## α-Al2O3, Si_{Al}-Mg_{Al} associate, charge -1, spin 1/2, about C1 symmetry, nucleus: O with 1 Si at 1.74 Å and 3 Al at 1.87 to 2.12 Å, 1.74 Å from the atom with the most spin
HSE06 hybrid DFT results
remark: this charge is never the stable one
¹⁷O isotropic hyperfine coupling constant: -104 MHz
¹⁷O dipolar hyperfine coupling T (A∥ = a_iso + 2T): -8.22 MHz
¹⁷O quadrupolar coupling constant C_Q: -3.08 MHz
quadrupolar asymmetry parameter η_Q: 0.87
N↑ − N↓ in the atom's Voronoi cell: 0.055 electrons
N_s↑ − N_s↓ in the atom's PAW sphere: 0.011 electrons

## a-In–Ga–Zn–O with cation ratio In:Ga:Zn = 5:1:6, O atom (bonded to 4 In; 2.99 Å from the defect) at an O vacancy holding one H (charge -1; as H on metal; the missing O was bonded to 2 In and 2 Zn; nearest metals Zn at 2.0 Å, In at 2.0 Å, Zn at 2.2 Å, In at 2.4 Å and Zn at 3.1 Å)
r2SCAN meta-GGA results
remark: not checked against measurements; a learned potential made the glass; it may ionize in a larger cell; metals trap two of the electrons, and in HSE06 such forms are almost never as stable as charge +1; without the cell's charged background, about 0.2 eV higher per unit of positive charge; with the core hole its sign may differ
O 1s binding energy shift without final-state effects, relative to the O average in the defect-free film: 0.13 eV
O 1s binding energy shift in the initial-state approximation, relative to the same atom without the defect: -0.03 eV

## B3 AlAs, H_{i}, M_tot = 1 μ_B at q = 0, M_tot = 0 μ_B at q = -1
DD-r2SCAN results
remark: one charge is never the lowest (negative U); from an extrapolated curve; such barriers missed their lab check, and real ones can be far lower
classical activation energy for electron capture at charge 0, from the CC diagram: 0.19 eV
E_b (Marcus), electron capture, q = 0: 0.29 eV
classical h⁺ capture barrier (CCD curve crossing, q_initial = -1): 0.00 eV
Marcus hole-capture barrier, q = -1: 0.01 eV

## antipolar orthorhombic (Pbca) ZrO2 with Se on 1.56% of the anion sites, no applied stress or strain, modeled with a Zr32O63Se cell
HSE06 on r2SCAN+rVV10 geometries results
remark: not checked against measurements
calculated bandgap energy (counting any defect levels): 3.98 eV

## freestanding (101)-oriented tetragonal ZrO2 (P42/nmc) thin film with a thickness of 6 cation layers, indexed on a 3.6 × 3.6 × 5.2 Å cell, bare, doped with 1 N for O and 1 F for O per 45 Å² cell, dopants in the second cation layer
one-shot HSE06 on r2SCAN+rVV10 orbitals and geometries results
remark: not checked against measurements; the k-mesh can miss a band edge
vacuum level on the side nearer the dopants minus the valence band edge energy: 7.32 eV
ionization energy I of the face farther from the dopants: 7.89 eV
depth of the conduction band minimum below the vacuum level of the face near the dopants: 2.14 eV
electron affinity E_ea of the film face away from the dopants: 2.71 eV
calculated bandgap energy (counting any surface states): 5.18 eV

## gaseous Y(NMe2)3⁻, doublet, anion of: tris(dimethylamido)yttrium
ωB97X-D3(BJ) results
net atomic charge of yttrium in the Hirshfeld scheme: 0.22 e
stockholder (Hirshfeld) charge on each dimethylamido ligand: -0.41 e
Y Hirshfeld spin population: 0.85
Hirshfeld (stockholder) spin population of each dimethylamido moiety: 0.05

## cubic SiC (F-43m, No. 216), (100) surface, asymmetric 19.6 Å slab cleaved across an interlayer gap of 1.09 Å to expose silicon and carbon faces, positions optimized in the 1×1 cell, carbon face, C lying 2.48 Å deeper than the outermost atom
r2SCAN meta-GGA results
remark: may depend on the slab's thickness
outward relaxation relative to the bulk-terminated position: 0.00 Å
lateral displacement relative to the bulk-terminated position: 0.00 Å
q_Bader: -1.40 e
d_min(C-C): 1.343 Å

## SiH3N(CH3)2/N(CH3)2-covered tetragonal MoSi2(112) (Si-terminated, 4.0 N(CH3)2/nm²), 1.24 nm² of surface per periodic cell
RPBE//rev-vdW-DF2 results
remark: the same calculation in rev-vdW-DF2 missed its lab check on clean surfaces
adsorption energy E_ads (negative = bound): 0.26 eV

## β-Si3N4(0001) with surface densities of 6.0 nm⁻² for NH2 and 6.0 nm⁻² for NH, band of the antisymmetric N-H stretch of weakly hydrogen-bonded NH2 bonded to Si (3 modes per cell) at the reacting site before the step N-H* + Mo(NtBu)2(NMe2)2 → N-Mo(NtBu)2(NMe2)* + HNMe2, cell covering 1.5 square nanometres
r2SCAN+rVV10 results
remark: such values missed their lab check in r2SCAN+rVV10; rough for a hydrogen-bonded group
0→1 transition wavenumber (Morse oscillator estimate): 3441 cm^-1

## amorphous InZnO_x (In/Zn = 5/1), O atom (bonded to 4 In; 3.26 Å from the defect) at interstitial H (charge -1; as a hydroxyl; nearest metals In at 2.6 Å, In at 2.8 Å, In at 2.8 Å, In at 2.8 Å and In at 2.8 Å)
r2SCAN meta-GGA results
remark: not checked against measurements; a learned potential made the glass; it may ionize in a larger cell; metals trap two of the electrons, and in HSE06 such forms are almost never as stable as charge +1; includes a lasting rearrangement of the glass; without the cell's charged background, about 0.2 eV higher per unit of positive charge; with the core hole its sign may differ
O 1s binding energy shift without final-state effects, relative to the O average in the defect-free film: 0.37 eV
O 1s binding energy shift in the initial-state approximation, relative to the same atom without the defect: 0.12 eV

## wurtzite GaN, Mn_{Ga}-Li_{Ga} associate, charge -2, Cs symmetry, local vibrational mode: the 6th highest of 8, in a phonon gap
r2SCAN meta-GGA results
remark: its lab check passed, but had no case like this
mode frequency (harmonic): 422 cm^-1
harmonic frequency with ⁶Li replacing ⁷Li at the defect's Li site: 430 cm^-1

## Se diffusion in Rh (bulk)
r2SCAN meta-GGA results
remark: this method missed its lab check
migration barrier of the Se_Rh–V_Rh complex: 1.44 eV

## oxygen interstitial near the heterointerface of an amorphous Al2O3 film on amorphous In3GaZn2O8, 2.2 Å deep in amorphous Al2O3 measured from interface 1, +2 state with 1 Al, 1 In and 1 O neighbours, -2 state with 2 Al and 1 In neighbours
HSE06 hybrid DFT results
remark: one site in one model; the defect moves or rebonds away from this site; its depth differs with its charge
total spin magnetisation in charge state -2: 0.00 μB
d_min of the O atom (bond to Al, q = -2): 1.724 Å
IAO charge on the oxygen atom (q = -2): -0.90 e

## P42/nmc Hf0.5Zr0.5O2 containing 1.56% uncompensated V_O per O site, epitaxial constraint: polar phase (111), biaxial strain +2%, orientation of lowest energy for this phase, 1 SQS, Hf16Zr16O63
DFT-LDA results
remark: the same calculation in r2SCAN+rVV10 missed its lab check; the tetragonal cell is distorted, and is tetragonal only on average
relative energy with respect to the ferroelectric Pca2_1 film: 28.6 meV per formula unit

## amorphous GaZnO_x (Ga/Zn = 1/5), O atom (bonded to 1 Ga and 2 Zn at 1.79 to 1.90 Å), defect-free, melt-quenched sample 4
r2SCAN meta-GGA results
remark: such values missed their lab check; a learned potential made the glass
¹⁷O quadrupole coupling constant (C_Q): 5.15 MHz
η_Q: 0.57

## low-density a-InGaZnO4 model with ρ = 4.75 g·cm⁻³, O atom (of a hydroxyl; neighbours Zn at 2.01 Å (which has 4 O), Ga at 2.15 Å (5 O), In at 2.30 Å (5 O); H at 0.993 Å; 0.99 Å from the defect) at interstitial H (charge +1; as a hydroxyl; nearest metals Zn at 2.5 Å, Ga at 2.6 Å, Zn at 2.6 Å, In at 2.6 Å and In at 2.8 Å)
LAK with a full core hole on r2SCAN geometries results
remark: such values missed their lab check; a learned potential made the glass
O K-edge onset energy relative to that of the same atom in the defect-free cell: 2.01 eV
O K-edge XAS spectral centroid relative to that of the same atom in the absence of the defect: 0.82 eV